DFT results

Task: estimate the PET-OMat-S (machine-learned potential) result for Rb4Au4Se2TeS [#44].
Answer: highest zone-center phonon frequency of the computed cell 321.6 cm⁻¹ and energy relative to the composition-weighted average of Rb2Au2SeTe and Rb2Au2SeS in their Amm2 forms 1.321 meV/atom

Q: What does rVV10 give for iodine bromide [#14] (at 2 GPa)?
A: The unit cell dimension a is 11.73 Å, the lattice constant b is 4.106 Å, the lattice parameter c is 12.76 Å, the mass per unit volume is 5.204 g cm⁻³, the mean NN distance is 2.697 Å and the shortest I–neighbor distance in the first coordination shell is 2.626 Å.
In the lab, IBr (Cmc21) at ambient pressure shows a density of 4.4157 g/cm³ (273 K).

Task: estimate the MACE-MPA-0 (machine-learned potential) result for BaPbBO3Br [#143] (under biaxial strain of +2.4% in the (0001) plane).
Answer: cell volume per atom 26 Å3/atom

Task: estimate the DFT-HSE06 result for gallium monoxide [#44].
Answer: calculated min. direct gap 2.834 eV

Task: estimate the GW (G0W0 from HSE06) result for Rb2ZrBr6 [#87].
Answer: calculated min. direct gap 5.326 eV

Task: estimate the PET-MAD-S 1.6 (machine-learned potential) result for Pd4AuIn [C2/m].
Answer: heat of formation -0.4 eV/atom

Task: estimate the DFT (LDA) result for aluminum monotelluride [#12] (remark: doubtful: it includes the strain energy of another functional's geometry).
Answer: heat of formation -0.3 eV/atom

Q: What does DFT-r2SCAN give for MgCd3TeS2Se [#6]?
A: The CBM effective mass is 0.15 m₀.

Task: estimate the LAK result for Mo2SnS6 [#164] (remark: doubtful: it includes the strain energy of another functional's geometry).
Answer: heat of formation -0.5 eV/atom

Task: estimate the mBEEF result for Ga3AlPSb3 [#8] (under biaxial strain of +2% in the (010) plane).
Answer: calculated min. direct gap 0.206 eV

Task: estimate the MACE-MPA-0 (machine-learned potential) result for Rb4MgP2 [#166].
Answer: lowest Γ-point phonon frequency excluding acoustic modes (imaginary reported as negative) 34.74 cm⁻¹

Task: estimate the vdW-DF-cx result for Ga3N2P [#119].
Answer: average DOS within approximately ±0.2 eV of the Fermi level 0.063 states/eV per atom

Task: estimate the DFT-r2SCAN result for Cd2HgTe3 [#44] (remark: without LO-TO splitting).
Answer: highest optical phonon frequency at Γ 149 cm⁻¹

Q: What does DFT-PBEsol give for IrNiCu [#107]?
A: The cell volume per atom is 12 Å3/atom.

Q: What does DFT-r2SCAN give for ordered Sn0.3Ge0.1Si0.6 [#160] (sheared by +2.25% between the [0001] and [11-20] axes)?
A: The lowest Γ-point phonon frequency excluding acoustic modes (imaginary reported as negative) is 42.73 cm⁻¹.

Q: What does DFT-r2SCAN give for Dy4Ni4BiSb3 [#215]?
A: The cell volume per atom is 22 Å3/atom.